Calculated properties

According to r2SCAN with spin-orbit coupling, NaAgCdS2 (P3m1) has a band gap by r2SCAN with spin-orbit coupling of 0.35 eV.

At the r2SCAN with spin-orbit coupling level, chalcopyrite cadmium tin arsenide (I-42d) shows a band gap by r2SCAN with spin-orbit coupling of 0.00 eV.